Simulation summary

Crystal & Symmetry & System & Functional & Remark & Result \\
\hline
β-Ga2O3 & C2/m & Al on Ga's site next to a vacancy of Ga, charge -3, on the Ga site with 4 O at 1.84 to 1.87 Å, atom: O with 1 Al at 1.87 Å and 2 Ga at 1.91 Å, 1.8 Å from the defect & PBEsol ΔSCF on r2SCAN geometries & such values missed their lab check & O 1s binding energy shift with respect to the corresponding site in the pristine bulk -1.80 eV; ΔE_B(O 1s) relative to the perfect-crystal O site average -2.02 eV \\
pristine (0001) facet of α-phase Al2O3 & - & surface Al atom (bonded to 3 O, and to F of the adsorbate; 0.3 Å above the adsorbate-free surface's top heavy atom; one of 2 alike) beside the adsorbed product of the step MoF6 → MoF5* + F*, θ = 0.73 nm⁻² & r2SCAN on r2SCAN+rVV10 geometries & the product may have lower forms & Al Bader charge (ground state) 2.49 e; q_Bader(Al) with the core hole (hole charge included) 2.98 e; max–min spread in initial-state Al 2p3/2 chemical shifts among like atoms 0.23 eV \\
bare Ir(111) & - & C atom (in CHO; bonded to H and O, and to Ir of the surface) of reacted HCHO (split into CHO (on Ir) and H (on Ir)), coverage 0.98 per nm² & r2SCAN ΔSCF on r2SCAN+rVV10 geometries & other products may be lower & binding energy E_b of the carbon 1s level with respect to the Fermi energy after calibration to one experimental line 285.19 eV \\
amorphous Si2N2O network & - & reaction Si-O + HF → Si-F + H-O of one molecule with one Si-O bond, scission of one 1.63 Å bond chosen for its low-lying transition state, with 3 O and 1 N around the attacked silicon and 2 Si subtending 120° at the leaving oxygen & r2SCAN+rVV10 & this method missed its lab check on reaction energies; a learned potential made the glass; the attacked bond doesn't fully break & reaction free energy (25 °C, 1 bar of each gas) -0.56 eV; reaction free energy (400 °C, 1 bar of each gas) 0.03 eV; reaction free energy (900 °C, 1 bar of each gas) 0.79 eV \\
wurtzite Al0.67Sc0.33N with Y on 8.33% of the cation sites & - & (0001) film at -3% biaxial strain, one quasi-random Al28Sc16Y4N48 cell & DFT-LDA & not checked against measurements & open-circuit longitudinal sound velocity along the c axis 8.57 km s⁻¹ \\
amorphous Si3N4 with surface densities of 4.3 NH2 and 4.3 NH per nm² & - & reaction N-H* + Ru(EtCp)2 → N-Ru(EtCp)* + EtCpH (Ru(EtCp)2 = bis(ethylcyclopentadienyl)ruthenium) at a full inhibitor layer of acetic acid (bound by AcOH + NH2* → C2H3O2* + NH3; 4.3 per nm²), less one molecule per cell,, supercell area 1.16 nm², p_gas = 10 Pa & transition-state theory on ωB97M-V//r2SCAN+rVV10 & not checked against measurements; a spectator ligand has slipped on or left its metal; an unconfirmed saddle; its edge-sharing tetrahedra may be unusually reactive; one patch of a glass that a learned potential made; the slab has a lower form; with estimated vibrations & Arrhenius activation energy of the surface reaction starting from the adsorbed state at 250 °C 3.48 eV; log10(k/s⁻¹) from the adsorbed state at 250 °C -20.6; log10 of the reverse rate constant in s⁻¹ at 250 °C 3.4; log10 of the reaction probability per impingement at T = 250 °C -29.1 \\
cyclo[C(C(CH2)2)CH(O)CHC(C)CHCH]* on Ru(0001) & - & - & rev-vdW-DF2 & - & shortest C-Ru distance (adsorbate C, surface Ru) 1.97 Å; shortest O-Ru distance (adsorbate O, surface Ru) 1.99 Å; longest carbon-carbon bond length in the adsorbate 1.54 Å; C-O bond length of the adsorbed species 1.41 Å \\
amorphous In-Ga-Zn oxide (In:Ga:Zn = 1:3:6) & - & O atom (neighbours Zn at 1.90 Å (which has 4 O), Zn at 1.92 Å (4 O), Zn at 2.14 Å (4 O), In at 2.15 Å (5 O)), defect-free, quenched sample 4, 1 eV broadening, energy scale calibrated to ZnO's measured peak & LAK with a full core hole on r2SCAN geometries & not checked against measurements; a learned potential made the glass & O K-edge σ_abs at peak 1 of 4 1.00 Mb; O K-edge XAS intensity at the top of peak 2 of 4 (as a cross section) 1.05 Mb; absolute height of the 3rd of 4 oxygen K-edge absorption peaks 0.36 Mb; cross section at the 4th of 4 maxima in the O K-edge XANES 0.41 Mb \\
SiCO glass without hydrogen (carbon content 9 at.%, represented by Si42C10O64) & - & one Ar atom, single-cell bottleneck in a ring containing 9 silicon and 9 oxygen atoms, center-to-nearest-atom distance 2.46 Å in the pristine glass, closest approach 2.61 Å between Ar and O, evaluated at the transition state & r2SCAN+rVV10 & the glass is a bond-switching model & guest harm. vib. freq. (highest, glass fixed) 210 1/cm; 2nd largest harmonic wavenumber of the guest species with the host immobilized 140 1/cm \\
isolated Sc⁰–As⁰ atom pair & - & most stable electronic state found within the spin-unrestricted approach & scalar-relativistic LDA & unlike r2SCAN's & net number of unpaired spins at a separation of 1.3 Å 0.00 \\
single Rh adatom at a B-type step on Rh(111) & - & - & r2SCAN+rVV10 & this method missed its lab check on metal adatoms; the slab's magnetism may be an artefact & step-foot adsorption energy, E_ads = E(slab+atom) − E(slab) − E(atom) -5.197 eV \\
aqueous-phase rupture of the Si–O linkage in SiF3-OGe(OH)3, a cluster mimicking the oxide on SiGe, by HF in the presence of H3O⁺ & - & 3 extra explicit H2O, [preassociated etchant] = 1 M, associative mechanism & PBE0-D3(BJ)/SMD//B3LYP-D4 & this method missed its lab check; in ωB97M-V/SMD it lies below a neighboring minimum, so is no barrier from that side & Gibbs free energy change at 25 °C from the isolated reactants to the third transition state (transfer of hydrogen) 27.4 kJ/mol \\